With r2SCAN+rVV10, we obtain for NiMn<sub>2</sub> (space group Pnma, #62) an average volume per atom of 12.4 Å³/atom.

Calculations on stannite-type CZGS(0 0 1) surface (slab: large) with DFT (r2SCAN) yield a r2SCAN-calculated sulfur adsorption energy ΔE_S of 1.14 eV.

Calculations on MnMo<sub>4</sub>Ta<sub>5</sub> (space group P4/mmm, #123) with DFT (r2SCAN) yield a formation energy from the elements of -0.16 eV atom⁻¹.

Calculations on barium disulfide (space group I4/mcm, #140) with an optimally tuned hybrid (PBE-based) yield a SR exact-exchange weight from optimal tuning of 31.6 % and a Wannier function spread (tuning orbital) of 2.38 Å².

Calculations on MoSc<sub>2</sub>O<sub>6</sub> (space group P4<sub>2</sub>/mnm, #136) with r2SCANh yield a formation energy from the elements of -3.06 eV atom⁻¹.

Calculations on Sn8Ge7VF48 (space group Fmmm) with r2SCAN0 (remark: the magnetic order is undecided) yield a total magnetic moment per atom of 0.02 μB/atom.

With hybrid DFT (HSE06), we obtain for Ag<sub>3</sub>SbSe<sub>4</sub> (space group Pmn2<sub>1</sub>, #31) a theoretical bandgap energy of 0.68 eV.

With DFT-LDA, we obtain for InNi<sub>6</sub>Si(1 1 1) surface (space group P4/mmm, #123) (non-spin-polarized) a work function Φ of 4.88 eV.

With DFT (PBEsol), we obtain for tungsten semicarbide (space group Pbcn, #60) a formation energy from the elements of -0.09 eV atom⁻¹. When W2C (P-3m1) is measured, the formation enthalpy is -26.4 kJ/mol (298 K).

With r2SCAN+rVV10, we obtain for AlLa<sub>3</sub>O<sub>6</sub>(2 2 1) surface (space group Cmc2<sub>1</sub>, #36) (remark: may be polar) a surface energy per unit area of 1.19 J/m².

With DFT (r2SCAN), we obtain for TaRh4Al5 (space group P4/mmm) a crystal density of 8.71 g/cm3, a ΔE vs. competing phases of 20 meV/atom, a cohesive energy (E<sub>coh</sub>) of 5.75 eV atom⁻¹ and a density of states at the Fermi level of 0.27 per eV per atom.

With DFT (r2SCAN), we obtain for Bi<sub>4</sub>Ga<sub>4</sub>CdS (space group R3m, #160) a theoretical bandgap energy of 0.00 eV.